Simulation summary

crystal; case; functional; remark; result
wurtzite Al0.75Sc0.25N alloyed with Mg and Si at 2.08% and 2.08% of the cation sites, respectively; stress-free, one quasi-random Al34Sc12SiMgN48 cell, single domain; LDA; not checked against measurements; "elastic stiffness C11 324 GPa; elastic stiffness C12 153 GPa; elastic stiffness C13 135 GPa; elastic stiffness C33 234 GPa; elastic stiffness C44 101 GPa"
interstitial O solute atom at the Σ27 asymmetric grain boundary of bcc W, (1 -4 1)/(-11 -4 5), 35.4°; site ranked 3 of 88 from the most stable by a learned potential, 0.78 solute atoms per nm²; r2SCAN; not checked against measurements; impurity segregation energy from the most stable site in the tungsten bulk (negative if the impurity is bound) -3.31 eV
a 4-layer stack of WSe2 in AbA CaC AcA CaC stacking; sites lettered from the bottom, anions in capitals; r²SCAN+rVV10; not checked against measurements; "VBM at Γ relative to the vacuum level above -5.079 eV; layer-resolved VBM weight (layer 1, numbered bottom to top) 13 %; layer-resolved VBM weight (layer 2, numbered bottom to top) 42 %; layer-resolved VBM weight (layer 3, numbered bottom to top) 37 %; layer-resolved VBM weight (layer 4, numbered bottom to top) 9 %; CBM energy at 0.53 of the distance from Γ to K, referenced to the top-surface vacuum level -3.819 eV"
α-Al2O3; point defect Cr_Al, in its lowest form at each charge; DD-r²SCAN; not checked against measurements; "(1+/0) defect level above the top of the valence band 2.01 eV; pressure dependence of the (+1/0) level above E_V, d(E_T − E_V)/dP 9 meV/GPa; pressure derivative of the (+1/0) level depth below the conduction-band minimum 41 meV/GPa"
hcp Ti; point defect Vac_Ti, in the lowest form on its migration path; RPBE; the same calculation in PBEsol missed its lab check; "lowest eigenvalue of the elastic dipole tensor (positive for lattice expansion) -5.6 eV; intermediate eigenvalue of the elastic dipole tensor (positive for lattice expansion) -3.6 eV; largest principal value of the elastic dipole tensor (positive for lattice expansion) -3.6 eV"
Σ3 (110) twist grain boundary in CsCl-type IrAl; -; r2SCAN; -; radius of the largest sphere that contains no nucleus 1.90 angstrom
amorphous Si-O-C network in which 9% of the atoms are C and none are H (model stoichiometry Si42C10O64); reaction Si-C + H2O → Si-OH + H-C of one molecule with one Si-C bond, at one 2.05 Å bond picked for a low transition state, with the attacked Si bonded to 2 O and 2 C, and the leaving C to 4 Si at angles of 100°, 101° and 113° to the bond; r²SCAN on r²SCAN+rVV10 geometries; "not checked against measurements; the glass is a bond-switching model"; ΔE(free molecule + empty glass → pre-reaction complex) -0.25 eV
gaseous CF2Br; name: bromodifluoromethyl radical; ωB97M-V//ωB97X-D3(BJ); not checked against measurements; "IP_vert 9.62 eV; electron affinity at the fixed neutral geometry 0.79 eV; adiabatic electron affinity E_ea 2.33 eV; vertical detachment energy (VDE) of the anion 3.61 eV"